Calculated properties

Formula & Space group & System & Method & Lowest optical phonon at the zone centre (negative if imaginary) [cm⁻¹] \\
\hline
Y2NiSiO6 & P4/mmm, #123 & - & PET-OMat-S (machine-learned potential) & -129.6 \\
B2 CoGa & Pm-3m, #221 & (110) in-plane biaxial strain of +3% & SevenNet-0 (machine-learned potential) & 136.5 \\
In6PN5 & P31m, #157 & - & GFN1-xTB (tight binding) & 61.56 \\
lithium tantalum osmium sulfide Li2TaOsS6 & R3, #146 & - & MACE-MPA-0 (machine-learned potential) & 51.90 \\